When the gas-phase dissociative ionization e⁻ + CFBrI → CFBr + I⁺ + 2 e⁻ is calculated with PBE0-D3(BJ)//ωB97X-D3(BJ) (remark: not checked against measurements), the thermochemical threshold energy at 0 K is 11.92 eV.
When a single gas-phase pair of neutral P and Hg atoms (CM-frame energies, classical scattering off the repulsive wall of the lowest electronic state found) is calculated with scalar-relativistic PBE0 (remark: not checked against measurements), the momentum-transfer cross section (at 100 eV) is 4.16 Å², the momentum-transfer cross section (at 300 eV) is 2.61 Å², the momentum-transfer cross section (at 1000 eV) is 1.40 Å² and the momentum-transfer cross section (at 3000 eV) is 0.706 Å².
We ran HSE06 on r²SCAN geometries on an O atom (bonded to 3 Ga; to 4 Ga without the defect; 3.75 Å from the defect) at an O vacancy holding two H (charge 0; as two H on metals; the missing O was bonded to 3 Ga; nearest metals Ga at 1.6 Å, Ga at 2.2 Å, Ga at 3.1 Å, Zn at 3.2 Å and Ga at 3.3 Å) in amorphous GaZnO_x (Ga/Zn = 2/1) (remark: such values missed their lab check; a learned potential made the glass) and found that its quadrupole coupling C_Q of ¹⁷O is 4.75 MHz.
We ran optB88-vdW//r²SCAN+rVV10 on the reaction OH* + phenol → OPh* + H2O on amorphous Al2O3 with 7.2 OH per nm² (1.11 nm² cell) (remark: not checked against measurements; one patch of a glass that a learned potential made; other bonds change too; the slab has a lower form) and found that its reaction energy (from the separated reactants to the separated products) is -0.64 eV and its desorption energy of the gaseous product is 0.16 eV.
We ran rev-vdW-DF2 on an adsorbed layer of CH on Al-terminated Al3Ti(110) (1.4 nm² surface supercell) (remark: the surface itself rearranges) and found that its work function (8.6 per nm²) is 3.79 eV.
When an H atom (neighbours Ga at 1.60 Å (which has 4 O), Ga at 2.13 Å (4 O); nearest O at 2.39 and 2.53 Å) at an O vacancy holding one H (charge -1; as H on metal; the missing O was bonded to 3 Ga; nearest metals Ga at 1.7 Å, Ga at 1.8 Å, Ga at 2.5 Å, Ga at 3.0 Å and Ga at 3.7 Å) in glassy Ga2O3 is calculated with LAK on r²SCAN geometries (remark: such values missed their lab check, which had only other elements; a learned potential made the glass; metals trap two of the electrons, and in HSE06 such forms are almost never as stable as charge +1), the quadrupole coupling C_Q of ²H is 0.066 MHz and the field-gradient asymmetry η is 0.25.
We ran r²SCAN+rVV10 on the band of the bend of OH bonded to Si (mixed with the motion of the slab's own bonds; Si-O stretch of OH bonded to Si; 2 modes per cell) at the reacting site before the step O-H* + Ru(EtCp)(dmpd) → O-Ru(EtCp)* + Hdmpd (dmpd = 2,4-dimethylpentadienyl) on α-cristobalite SiO2(101) with 4.9 single silanols per nm² (1.6 nm² cell) (remark: such values missed their lab check in r2SCAN+rVV10) and found that its harmonic wavenumber of the band's lowest mode is 957 cm-1 and its harmonic wavenumber of the band's highest mode is 983 cm-1.
We ran rev-vdW-DF2//r²SCAN+rVV10 on a full inhibitor layer of aniline (bound by aniline + OH* → C6H6N* + H2O) on non-crystalline HfO2 with 6.7 surface OH groups per square nanometer (in-plane cell area 1.19 nm², areal density of 4.2 molecules/nm²) (remark: r2SCAN+rVV10 missed its lab check on layers' densities and losses; one patch of a glass that a learned potential made; the full layer is unfavourable at 200 °C and 100 Pa) and found that its mean reaction energy per molecule is 0.41 eV and its reaction energy of putting back the most weakly held molecule is 0.74 eV.
We ran transition-state theory on optB88-vdW//r²SCAN+rVV10 on bis(ethylcyclopentadienyl)ruthenium adsorbed on a full inhibitor layer of aniline (bound by aniline → C6H6N* + ½ H2; 3.4 per nm²), less one molecule per cell, on bare WC(0001), ending in W (10 Pa gas pressure, 0.88 nm² cell) (remark: not checked against measurements; crowded by its periodic images; with estimated vibrations) and found that its log10 of the equilibrium fractional coverage by the intact molecule, ignoring reactions (250 °C) is -0.6.
When an O atom (bonded to 3 In; 2.94 Å from the defect) at interstitial H (charge +1; as a hydroxyl; nearest metals Zn at 2.2 Å, In at 2.5 Å, In at 2.6 Å, In at 2.7 Å and In at 2.9 Å) in amorphous In-Ga-Zn oxide (In:Ga:Zn = 10:1:1) is calculated with HSE06 on r²SCAN geometries (remark: such values missed their lab check; a learned potential made the glass; the sign means little, as η is near 1), the quadrupole coupling C_Q of ¹⁷O is 5.05 MHz.
We ran r²SCAN+rVV10//rev-vdW-DF2 on Hf(NH2)(ads) → Hf(ads) + NH2(ads) on HfN(100) with mixed Hf/N termination (remark: the same calculation in rev-vdW-DF2 missed its lab check; the program warned about an electronic state) and found that its activation barrier from the adsorbed reactant is 1.24 eV.
We ran r²SCAN ΔSCF on r²SCAN+rVV10 geometries on an N atom (in C6H6N; bonded to H and C, and to Ti of the surface) of the adsorbed product of the step OH* + aniline → NHPh* + H2O on hydroxylated anatase TiO2(001), with 4.7 terminal OH per nm² (coverage 0.78 per nm²) (remark: the real surface's full reconstruction is left out; the product may have lower forms) and found that its core-level N 1s binding energy (from the vacuum level of the adsorbate-free surface, calibrated to one measured line) is 402.97 eV.